Calculated properties

| formula | case | functional | remark | result |
|---|---|---|---|---|
| oxygen-vacancy–nitrogen complex near the interface of an amorphous HfO2 film on amorphous InGa3Zn2O8 | 5.8 Å deep in a-HfO2, measured from interface 1 | HSE06 hybrid DFT | one site in one model; a metastable level; the defect moves or rebonds away from this site; includes a wider rearrangement of the stack; this method missed its lab check | thermodynamic transition level ε(+3/+2) relative to the valence band maximum of amorphous InGa3Zn2O8 2.12 eV; thermodynamic transition level ε(+1/0) relative to the valence band maximum of amorphous InGa3Zn2O8 2.50 eV |
| vitreous Hf2Si2O5N2 | reaction Hf-O + HCl → Hf-Cl + H-O of one molecule with one Hf-O bond, at one representative 2.33 Å Hf–O bond, attacked Hf coordinated by 5 O and 3 N, leaving O by 1 Si and 2 Hf at 92° and 100° to that bond | PBE0-D3(BJ) on r²SCAN+rVV10 geometries | a learned potential made the glass | calculated Γ-point band gap of the cell before the molecule is introduced 5.32 eV |